## MgZr4Cu (1 1 0) surface in P4/mmm, #123, 8.8-Å-thick slab
HISS results
remark: doubtful: it includes the strain energy of another functional's geometry
surface formation energy: 1.8 J/m2

## V5GaAl2 (1 0 0) surface in I4/mmm, #139, 9.1-Å-thick slab
HISS results
remark: doubtful: it includes the strain energy of another functional's geometry
surface formation energy: 2.2 J/m2